According to DFT-HSE06, Cr12 Ga2 Mn3 Se24 (space group I-4m2) has a calculated E<sub>g</sub> of 0.98 eV.
According to DFT-r2SCAN, In3 Ni1 (space group Cmcm) has a n(Ni 3d) per atom summed over filled states of 8.9, an occupied Ni 3d band center relative to the Fermi level of -1.84 eV, a n(In 5s) per atom summed over filled states of 1.1, an occupied In 5s band center relative to the Fermi level of -5.41 eV, a n(In 5p) per atom summed over filled states of 2.0 and an occupied In 5p band center relative to the Fermi level of -3.77 eV.
According to DFT-HSE06, C<sub>8</sub>H<sub>10</sub>FN<sub>3</sub>O<sub>5</sub> (space group P2<sub>1</sub>) has a calculated E<sub>g</sub> of 4.56 eV.
According to r2SCAN+rVV10, Ga1 I6 In2 Y1 (space group R3) has a n(Y 4d) per atom summed over filled states of 1.8, a n(In 5s) per atom summed over filled states of 2.0, a centroid of the occupied In 5s PDOS (E<sub>VBM</sub> = 0) of -2.78 eV, a n(In 5p) per atom summed over filled states of 0.9, a n(Ga 4s) per atom summed over filled states of 1.9 and a centroid of the occupied Ga 4s PDOS (E<sub>VBM</sub> = 0) of -3.59 eV.
According to DFT-HSE06, ordered SnSe<sub>1.5</sub>S<sub>0.5</sub> (space group Pmn2<sub>1</sub>) has a calculated smallest valence-to-conduction band separation at the same k-point of 1.34 eV, a calculated band gap including spin-orbit coupling of 1.17 eV and a calculated lowest direct energy gap with spin–orbit effects of 1.24 eV.
According to r2SCAN shifted to the HSE06 gap, In2 O6 W1 (space group P2<sub>1</sub>2<sub>1</sub>2<sub>1</sub>) has a n<sub>∞</sub> of 2.17, an electronic dielectric constant of 4.71, a refractive index at 589 nm of 2.25, a Δn(λ → ∞) of 0.039, a birefringence (λ = 589 nm) of 0.038 and an Abbe's number of 21.
According to DFT-r2SCAN, Ga5 P3 S1 Se2 (space group Pmm2) has an electron effective mass along the a axis of 0.17 m_e, a m<sub>e</sub>*[001] of 0.27 m_e and a m<sub>e</sub>*[010] of 0.45 m_e.
According to DFT-r2SCAN, Mn2 Sc1 Si2 (space group I4/mmm) has a resistivity × MFP, worst axis of 18.4 ×10⁻¹⁶ Ω m².
According to r2SCAN shifted to the HSE06 gap, Ge1 O1 Se1 (space group Cc) has a n<sub>∞</sub> of 2.16, an electronic dielectric constant of 4.68, a refractive index at 589 nm of 2.27, a Δn(λ → ∞) of 0.350, a birefringence (λ = 589 nm) of 0.403 and an Abbe's number of 14.
According to DFT-HSE06, Er1 Na2 S4 Y1 (space group P2/m) (remark: 4f levels left out) has a calculated smallest valence-to-conduction band separation at the same k-point of 3.25 eV.
According to DFT-r2SCAN, Au5 Ca1 (space group F-43m) has a reflectance (λ = 450 nm) of 58 %, a reflectance (λ = 550 nm) of 54 %, a reflectance (λ = 633 nm) of 62 % and a reflectance (λ = 650 nm) of 63 %.
According to DFT-r2SCAN, Ag2 La2 Sr1 (space group Cmcm) has an average partial charge on strontium by Bader partitioning of 1.24 e, an average partial charge on lanthanum by Bader partitioning of 0.75 e and an average partial charge on silver by Bader partitioning of -1.37 e.
According to DFT-r2SCAN, Ca2YHfP4 (space group P2/m) has a perceptual lightness L* of 66, a CIELAB a* of -2, a CIE 1976 b* coordinate of 4 and a chroma (C*<sub>ab</sub>) of 5.
According to DFT-r2SCAN, Ag5 Al1 Mg4 (space group P4/mmm) has a real part of the dielectric constant at a wavelength of 633 nm of -12 and an absorptive part ε<sub>2</sub> of the complex permittivity for 633 nm light of 26.
At the DFT-r2SCAN level, Au3 Ca2 Ge1 (space group Pmm2) shows a ΔE<sub>f</sub> of -0.74 eV per atom.
According to DFT-r2SCAN, Rh2 Sn1 Zr1 (space group I4/mmm) has an interband ε<sub>2</sub> at 0.5 eV of 32, an interband ε<sub>2</sub> at 0.75 eV of 15, an interband ε<sub>2</sub> at 1 eV of 15, an interband ε<sub>2</sub> at 1.25 eV of 18, an interband ε<sub>2</sub> at 1.5 eV of 19 and an interband ε<sub>2</sub> at 2 eV of 21.